Calculated properties

An O atom (bonded to 1 In, 1 Ga and 2 Zn; 3.96 Å from the defect) at interstitial H (charge +1; as a hydroxyl; nearest metals Ga at 2.4 Å, Ga at 2.5 Å, Zn at 2.7 Å, Ga at 3.0 Å and Ga at 3.1 Å) in amorphous InGaZnO4 was studied in HSE06 on r2SCAN geometries (remark: such values missed their lab check; a learned potential made the glass), where its ¹⁷O quadrupolar coupling constant C_Q equals 3.15 MHz.